First-principles data

Formula; Symmetry; System; Theory; Remark; Result
tetragonal Rb5KO2Te; P4/mmm; -; GGA-PBEsol; -; lowest optical phonon at the zone centre (negative if imaginary) 38.59 cm⁻¹
tetragonal intermetallic Co2MnAl; P4/mmm; -; HSE12s; doubtful; lowest optical phonon at the zone centre (negative if imaginary) 131.7 cm⁻¹
tetragonal CsSrH2F; P4/mmm; +3% biaxial strain in the (001) plane; LDA; -; "lowest optical phonon at the zone centre (negative if imaginary) -36.80 cm⁻¹; mean electronic relative permittivity 3.107; long-wavelength refractive index (mean over directions) 1.763; birefringence (extraordinary less ordinary index) -0.024"
cubic WO3; -; +4.5% shear strain between [001] and [110]; CHGNet 0.3.0 (machine-learned potential); -; lowest optical phonon at the zone centre (negative if imaginary) -177.8 cm⁻¹